Simulation summary

When a near-interfacial O vacancy in the Al2O3/InP(001) heterostructure (In-terminated substrate) (5.8 Å into the amorphous Al2O3 from interface 1, the upper cation-terminated (001) face of InP against Al2O3, at a site bonded to 3 Al) is calculated with hybrid DFT (HSE06) (remark: one site in one model; one charge is only metastable; a nearby site is lower; a lower state of another sort isn't counted; not converged with the cell's size; a lower structure may be missing; this method missed its lab check; includes rebonding), the mass-weighted displacement ΔQ between the charge states (+2/0) is 17.2 amu^½ Å.
When calcium-site lanthanum in fluorite calcium fluoride (total magnetic moment 0 μB for q = +1 and 1 μB for q = 0) is calculated with DFT (r2SCAN), the mass-weighted displacement ΔQ between the charge states (+1/0) is 2.66 amu^½ Å and the largest displacement of an atom between the charge states (+1/0) is 0.17 Å.
When a boron interstitial in cubic boron nitride (total magnetic moment 1 μB for q = 0 and 0 μB for q = -1) is calculated with hybrid DFT (HSE06), the mass-weighted displacement ΔQ between the charge states (0/-1) is 0.42 amu^½ Å and the largest displacement of an atom between the charge states (0/-1) is 0.04 Å.
When a germanium–platinum defect pair (Ge_{Si}–Pt_{Si}) in silicon (total magnetic moment 0 μB for q = +2 and 1 μB for q = +1) is calculated with DD-r2SCAN (remark: the pair isn't bound at some charges), the mass-weighted displacement ΔQ between the charge states (+2/+1) is 2.15 amu^½ Å and the largest displacement of an atom between the charge states (+2/+1) is 0.11 Å.
We ran HISS on a boron–calcium defect pair (B_{Ga}–Ca_{Ga}) in gallium nitride (total magnetic moment 1 μB for q = 0 and 0 μB for q = -1) and found that its mass-weighted displacement ΔQ between the charge states (0/-1) is 2.21 amu^½ Å and its largest displacement of an atom between the charge states (0/-1) is 0.21 Å.
When B on Si's site next to a vacancy of Si in zinc-blende SiGe (space group F-43m) (an ordered alloy, net spin 2 μB at charge -1 and 1 μB at charge -2) is calculated with DD-r2SCAN (remark: the spin is unsure; the pair isn't bound at some charges), the mass-weighted displacement ΔQ between the charge states (-1/-2) is 2.48 amu^½ Å and the largest displacement of an atom between the charge states (-1/-2) is 0.22 Å.
When silicon-site chromium in sinoite (disilicon dinitride oxide) (total magnetic moment 1 μB for q = +1 and 2 μB for q = 0) is calculated with HISS, the mass-weighted displacement ΔQ between the charge states (+1/0) is 1.19 amu^½ Å and the largest displacement of an atom between the charge states (+1/0) is 0.12 Å.
We ran hybrid DFT (HSE06) on lanthanum-site strontium in rhombohedral lanthanum aluminate (space group R-3c) (total magnetic moment 2 μB for q = +1 and 1 μB for q = 0) and found that its mass-weighted displacement ΔQ between the charge states (+1/0) is 2.59 amu^½ Å and its largest displacement of an atom between the charge states (+1/0) is 0.11 Å.
When a beryllium–magnesium defect pair (Be_{Si}–Mg_{Si}) in 4H-silicon carbide (kk configuration on Si sites, total magnetic moment 0 μ_B for q = -2 and 1 μ_B for q = -3, metastable configuration for q = -3) is calculated with HISS (remark: the spin is unsure; the pair isn't bound at some charges), the mass-weighted displacement ΔQ between the charge states (-2/-3) is 1.73 amu^½ Å and the largest displacement of an atom between the charge states (-2/-3) is 0.27 Å.
When O interstitial near the interfaces of ZrO2 on SiO2 on Si(001) (1.5 Å into the amorphous SiO2 from interface 3, the second interface of SiO2 with ZrO2, bonded to 1 O + 1 Si at charge 0, bonded to 2 Si at charge -2) is calculated with hybrid DFT (HSE06) (remark: one site in one model; one charge is only metastable; not converged with the cell's size; this method missed its lab check; includes rebonding), the mass-weighted displacement ΔQ between the charge states (0/-2) is 16.5 amu^½ Å.
When O interstitial near the interfaces of HfO2 on SiO2 on Si(001) (depth 0.8 Å in Si at interface 1 (top (001) Si face against SiO2), bonded to 2 Si in charge state 0 and to 2 Si in charge state -2) is calculated with hybrid DFT (HSE06) (remark: one site in one model; one charge is only metastable; the defect moves or rebonds away from this site; not converged with the cell's size; its depth differs with its charge; this method missed its lab check; includes rebonding), the mass-weighted displacement ΔQ between the charge states (-1/-2) is 22.6 amu^½ Å.
We ran hybrid DFT (HSE06) on indium-site rhodium in bixbyite indium oxide (space group Ia-3) (6-fold O-coordinated In site, mean distance 2.18 Å, total magnetic moment 2 μB for q = +2 and 1 μB for q = +1) and found that its mass-weighted displacement ΔQ between the charge states (+2/+1) is 1.97 amu^½ Å and its largest displacement of an atom between the charge states (+2/+1) is 0.16 Å.